polar orthorhombic (Pca21) Hf<sub>0.5</sub>Zr<sub>0.5</sub>O<sub>2</sub> with Sc on 6.25% of the cation sites and F on 3.12% of the anion sites, 0 GPa, Hf<sub>15</sub>Zr<sub>15</sub>Sc<sub>2</sub>O<sub>62</sub>F<sub>2</sub> quasirandom supercell, single configuration by r2SCAN+rVV10 -> volume per cation 33.49 Å3, average polar distortion amplitude per anion, measured from the fluorite positions 0.286 Å
layered h-GaN (constrained flat) with 25% Sc on the cation sublattice and the dopants restricted to every other c-plane, Ga<sub>36</sub>Sc<sub>12</sub>N<sub>48</sub> cell at its equilibrium lattice parameters by r2SCAN+rVV10 -> volume per cation 23.05 Å3, c/a axial ratio 1.325
GaN, layered hexagonal, buckling suppressed by constraint, In dopant on 33.3% of cation sites, ε<sub>xx</sub> = ε<sub>yy</sub> = -2% referred to the wurtzite phase's (0001) plane, one SQS realization, Ga<sub>32</sub>In<sub>16</sub>N<sub>48</sub> by r2SCAN+rVV10 -> volume per cation 26.09 Å3, c/a axial ratio 1.789, mean biaxial stress (tension positive) -15.5 GPa
HfO<sub>2</sub> (polar orthorhombic Pca2₁) doped with Er on 6.25% of the cation sublattice and charge-balanced by vacancies on 1.56% of O sites, zero stress, single Hf<sub>30</sub>Er<sub>2</sub>O<sub>63</sub> SQS cell, homogeneous polarization switching with polar and spacer layers interchanged by r2SCAN+rVV10 (remark: another path to the same state is lower; 4f levels left out) -> volume per cation site (TS) 35.55 Å3, theoretical energy gap (at the transition state) 4.0 eV
polar orthorhombic (Pca21) HfO2 with Ca on 3.12% of the cation sites and compensating vacancies on 1.56% of the O sites, (001) film at 0% biaxial strain, one quasi-random Hf31CaO63 cell, lowest unconstrained path found for polarization reversal in 32 formula units by r2SCAN+rVV10 -> volume per cation site (TS) 33.38 Å3, theoretical energy gap (at the transition state) 4.1 eV
planar-constrained hexagonal h-AlN with 8.33% of the cations replaced by Zn and 8.33% by Si, ε<sub>xx</sub> = ε<sub>yy</sub> = 0% referred to the wurtzite phase's (0001) plane, one SQS realization, Al<sub>40</sub>Zn<sub>4</sub>Si<sub>4</sub>N<sub>48</sub> by r2SCAN+rVV10 -> volume per cation 18.60 Å3, c/a axial ratio 1.441, mean biaxial stress (tension positive) -32.0 GPa
monoclinic (P21/c) Hf0.5Zr0.5O2 with Ba on 3.12% of the cation sites and compensating vacancies on 1.56% of the O sites, clamped to the polar phase's (001) plane at -2% biaxial strain, in its own lowest orientation, one quasi-random Zr16Hf15BaO63 cell by r2SCAN+rVV10 -> volume per cation 33.87 Å3, mean biaxial stress (tension positive) -9.1 GPa
wurtzite-structure AlN containing 4.17 at.% calcium and 4.17 at.% silicon relative to total cations, 0 GPa, Al<sub>44</sub>Ca<sub>2</sub>Si<sub>2</sub>N<sub>48</sub> quasirandom supercell, single configuration by r2SCAN+rVV10 -> volume per cation 21.11 Å3, c/a axial ratio 1.601, ⟨u⟩ 0.3818
GaN, layered hexagonal, buckling suppressed by constraint, Sc dopant on 50% of cation sites, ε<sub>xx</sub> = ε<sub>yy</sub> = +1% referred to the wurtzite phase's (0001) plane, one SQS realization, Ga<sub>24</sub>Sc<sub>24</sub>N<sub>48</sub> by r2SCAN+rVV10 -> volume per cation 23.49 Å3, c/a axial ratio 1.360, mean biaxial stress (tension positive) -12.3 GPa
ZnO in the wurtzite structure, at the equilibrium lattice parameters by r2SCAN+rVV10 -> volume per cation 23.41 Å3, c/a axial ratio 1.611, ⟨u⟩ 0.3795
Hf<sub>0.5</sub>Zr<sub>0.5</sub>O<sub>2</sub> (polar orthorhombic Pca2₁) doped with Gd on 12.5% of the cation sublattice and charge-balanced by vacancies on 3.12% of O sites, stress-free, one Hf<sub>14</sub>Zr<sub>14</sub>Gd<sub>4</sub>O<sub>62</sub> SQS, homogeneous ferroelectric reversal, oxygen shifting across the cation planes via the Pbcm phase by r2SCAN+rVV10 (remark: 4f levels left out) -> volume per cation site (TS) 33.87 Å3, theoretical energy gap (at the transition state) 3.7 eV
polar orthorhombic (Pca21) ZrO2 with Sr on 3.12% of the cation sites and compensating vacancies on 1.56% of the O sites, (001) film at -1% biaxial strain, one quasi-random Zr31SrO63 cell, uniform polarization reversal with the polar and spacer layers swapping roles by r2SCAN+rVV10 -> volume per cation site (TS) 33.76 Å3, theoretical energy gap (at the transition state) 4.2 eV
Gd:Hf<sub>0.5</sub>Zr<sub>0.5</sub>O<sub>2</sub> in the antipolar Pbca phase, 6.25 cation% Gd, with compensating V_O on 1.56% of O sites, epitaxially strained to the (111) plane of the polar phase at +1% biaxial strain, in its own lowest-energy orientation, single Hf<sub>15</sub>Zr<sub>15</sub>Gd<sub>2</sub>O<sub>63</sub> SQS by r2SCAN+rVV10 -> volume per cation 34.12 Å3, mean biaxial stress (tension positive) 3.9 GPa
wurtzite-structure GaN containing 25 at.% zinc and 8.33 at.% tungsten relative to total cations, 0 GPa, Ga<sub>32</sub>Zn<sub>12</sub>W<sub>4</sub>N<sub>48</sub> quasirandom supercell, single configuration by r2SCAN+rVV10 -> volume per cation 23.46 Å3, c/a axial ratio 1.621, ⟨u⟩ 0.3758
tetragonal P42/nmc Hf<sub>0.5</sub>Zr<sub>0.5</sub>O<sub>2</sub> with Al substituting 6.25% of the cation sites and charge-compensating vacancies on 1.56% of the O sites, epitaxially strained to the (001) plane of the polar phase at 0% biaxial strain, in its own lowest-energy orientation, single Hf<sub>15</sub>Zr<sub>15</sub>Al<sub>2</sub>O<sub>63</sub> SQS by r2SCAN+rVV10 (remark: the tetragonal cell is distorted, and is tetragonal only on average; the atoms moved further after the cell was relaxed, which leaves some stress) -> volume per cation 33.21 Å3, mean biaxial stress (tension positive) -0.4 GPa
polar orthorhombic (Pca2_1) ZrO<sub>2</sub>, Gd on 3.12% of cation sites, Sc on 3.12% of cation sites, compensating O vacancies on 1.56% of O sites, fully relaxed, one Zr<sub>30</sub>GdScO<sub>63</sub> SQS, lowest unconstrained polarization switching pathway found for 32 f.u. by r2SCAN+rVV10 (remark: 4f levels left out) -> volume per cation site (TS) 34.11 Å3, theoretical energy gap (at the transition state) 4.1 eV
polar orthorhombic (Pca21) Hf0.5Zr0.5O2 with Gd on 6.25% of the cation sites, Si on 3.12% of the cation sites and compensating vacancies on 1.56% of the O sites, stress-free, one quasi-random Zr15Hf14Gd2SiO63 cell, uniform polarization reversal through the tetragonal structure by r2SCAN+rVV10 (remark: 4f levels left out) -> volume per cation site (TS) 33.87 Å3, theoretical energy gap (at the transition state) 4.0 eV
polar orthorhombic (Pca21) Hf0.5Zr0.5O2 with Ga on 3.12% of the cation sites and Ta on 3.12% of the cation sites, stress-free, one quasi-random Hf15Zr15GaTaO64 cell by r2SCAN+rVV10 -> volume per cation 33.34 Å3, average polar distortion amplitude per anion, measured from the fluorite positions 0.277 Å
cation-deficient rocksalt AlN with 18.8% Zr and 6.25% compensating vacancies on the cation sublattice, 0 GPa, Al<sub>36</sub>Zr<sub>9</sub>N<sub>48</sub> quasirandom supercell, single configuration by r2SCAN+rVV10 -> volume per cation 18.36 Å3
ZrO<sub>2</sub> (polar orthorhombic Pca2₁) doped with Ca on 3.12% of the cation sublattice and charge-balanced by vacancies on 1.56% of O sites, (001)-oriented film at -2% biaxial strain, single Zr<sub>31</sub>CaO<sub>63</sub> special quasirandom structure by r2SCAN+rVV10 -> volume per cation 33.17 Å3, average polar distortion amplitude per anion, measured from the fluorite positions 0.291 Å, mean biaxial stress (tension positive) -9.4 GPa
wurtzite AlN with Y on 16.7% of the cation sites, (0001) film at -3% biaxial strain, one quasi-random Al40Y8N48 cell by r2SCAN+rVV10 -> volume per cation 22.00 Å3, c/a axial ratio 1.661, ⟨u⟩ 0.3758, mean biaxial stress (tension positive) -11.8 GPa
tetragonal (P42/nmc) ZrO2 with Y on 12.5% of the cation sites, Ce on 6.25% of the cation sites and compensating vacancies on 3.12% of the O sites, stress-free, one quasi-random Zr26Y4Ce2O62 cell by r2SCAN+rVV10 -> volume per cation 34.33 Å3
HfO<sub>2</sub> (polar orthorhombic, Pca2_1) with Y on 6.25% of cation sites and O-site vacancies of which 1.56% of O sites are compensating and 1.56% uncompensated, σ = 0, Hf<sub>30</sub>Y<sub>2</sub>O<sub>62</sub> SQS (one configuration), homogeneous P reversal through P4_2/nmc by r2SCAN+rVV10 -> volume per cation site (TS) 33.38 Å3, theoretical energy gap (at the transition state) 1.6 eV
polar orthorhombic (Pca21) Hf0.5Zr0.5O2 with Sc on 12.5% of the cation sites and compensating vacancies on 3.12% of the O sites, (001) film at -2% biaxial strain, one quasi-random Hf14Zr14Sc4O62 cell by r2SCAN+rVV10 (remark: the polar phase is strongly distorted) -> volume per cation 32.49 Å3, average polar distortion amplitude per anion, measured from the fluorite positions 0.207 Å, mean biaxial stress (tension positive) -9.4 GPa